Calculated properties

Sn8Au2Pd3Cu (Pm) by OFR2 (remark: doubtful: it includes the strain energy of another functional's geometry) → E_form -0.28 eV atom⁻¹
TaPt4Se10 (C2/m) by LDA → electronic density of states near the Fermi level (within about 0.4 eV) 0.357 states/eV per atom